Computed values

| compound | space group | system | method | remark | result | measured |
|---|---|---|---|---|---|---|
| CrO(PO4) | P4/n | - | r2SCAN+U+rVV10 | - | exfoliation energy 24.69 meV/Å² | - |
| Rb4SnO4 | P-1 | start: r²SCAN | G0W0 from r2SCAN | - | least direct gap by G0W0 from r2SCAN 4.78 eV; excess of the least direct gap over the band gap by G0W0 from r2SCAN 0.08 eV | - |
| Zr2Be17 | R-3m | (10-10) facet | r2SCAN+rVV10 | - | surface energy 2.96 J/m2 | - |
| Zr4O | R-3 | (2-1-16) surface | DFT (r2SCAN) | - | surface energy 1.84 J/m2 | - |
| Hf2ZrSb | Cmcm | (010) surface | the study of adsorption in BEEF-vdW (on RPBE's structures) | - | spread of the adsorption energy of H over BEEF-vdW's ensemble 0.15 eV; spread of the adsorption energy of OH over BEEF-vdW's ensemble 0.21 eV; spread of the adsorption energy of H less that of OH over BEEF-vdW's ensemble 0.10 eV | - |
| Ga15SbTe8Se32 | I-4 | - | DFT (r2SCAN) | - | density 5.13 g/cm³; energy above competing phases 21 meV/atom; cohesive energy 3.05 eV/atom | - |
| LiScSi2O6 pyroxene | C2/c | - | DFT (r2SCAN) | - | energy of formation -3.17 eV/atom | - |
| ordered Mg0.4Cd0.6Te0.2S0.8 | I-4m2 | - | r2SCAN+rVV10 | - | net moment 0.00 μB/atom | - |
| A15 Mo3Si | Pm-3n | (310) facet | DFT-PBEsol | - | work function 4.43 eV | - |
| Ag7Ga5 | C2/m | - | DFT-PBEsol | - | net moment 0.00 μB/atom | - |
| CsIO3 | R3m | - | DFT (r2SCAN) | - | density 4.96 g/cm³; energy above competing phases -84 meV/atom; cohesive energy 3.11 eV/atom | CsIO3 (monoclinic): density = 4.85 g/cm³ |
| Hf3Zr2N4 | C2/m | dilute Nb solute | DFT (r2SCAN) | - | heat of solution of Nb 0.67 eV; heat of solution of Nb at saturation 0.67 eV; change of volume by one atom of Nb -2.8 Å³ | - |
| MgAs2O6 | P-31m | - | r2SCAN+U | - | volume 10.0 Å³/atom | - |
| CuPtAsS2 | Cmc21 | - | r2SCANh | - | theoretical band gap 0.38 eV | - |
| ThCu3 | Cmcm | - | DFT (r2SCAN) | - | energy of formation -0.15 eV/atom | - |
| Ba2Ni2CuN2 | Cmce | - | DFT (r2SCAN) | - | net moment 0.00 μB/atom | - |
| Ag2SnTe2S | Cc | (130) facet | DFT (r2SCAN) | - | surface energy 0.30 J/m2 | - |
| Ba3La3Cu6O14 | Fmm2 | - | r2SCAN+rVV10 | the magnetic order is undecided | net moment 0.00 μB/atom | - |
| ScZr2N2 | Immm | neutral V_N defect, nitrogen-rich environment | DFT (r2SCAN) | - | defect formation energy 4.21 eV | - |
| low quartz (SiO2) | - | - | DFT (r2SCAN) | - | mean surface energy of the equilibrium shape 1.26 J/m²; share of the equilibrium shape on its main form of face 100 %; flatness of the equilibrium shape 1.11; elongation of the equilibrium shape 1; sphericity of the equilibrium shape 0.81; formation energy of a 5 nm particle -2.873 eV per atom | mean surface energy = 0.78 J/m² (quartz, powder) |
| LuCoGa | Pnma | - | r2SCAN+rVV10 | - | bulk modulus 94 GPa | - |
| CuSnAsTe | R3m | (01-12) facet | RPBE | - | surface energy 0.28 J/m2 | - |
| Zr3GeO8 | I-42m | (001) surface | band alignment in G0W0 (on r2SCAN's bands) | - | ionisation energy by G0W0 9.05 eV; electron affinity by G0W0 2.89 eV | - |
| Rb2SnO2 | P-1 | - | r2SCAN+rVV10 | - | energy of formation -1.56 eV/atom | - |
| ordered AuCd0.5Zn0.5 | P4/mmm | neutral V_Zn defect | DFT (r2SCAN) | - | change of the net moment by a vacancy 0.00 μB | - |
| Ni7Ge4 | Imm2 | - | DFT (r2SCAN) | - | energy of formation -0.24 eV/atom | - |
| Nb4CrSi3 | I4/mcm | He_i defect | DFT (r2SCAN) | - | binding energy of one added He atom -3.89 eV; volume that one added He atom takes up 8.4 Å³; change of the cell's net moment with one He atom added 0.22 μB | - |
| UCo2Ge2 | C2/m | - | DFT (r2SCAN) | - | bulk modulus 128 GPa | - |
| Ag2GeTeO6 | R3 | - | DFT (r2SCAN) | - | volume 12.9 Å³/atom | - |
| beta-Nb2N | P-31m | (10-11) facet | DFT (r2SCAN) | - | surface energy 2.82 J/m2 | - |
| PtCuGe24Si32P6 | P1 | - | DFT (r2SCAN) | - | shear modulus 56 GPa; Young's modulus 139 GPa | - |
| CaAu5 | F-43m | (211) surface | DFT (r2SCAN) | - | surface energy 0.92 J/m2 | - |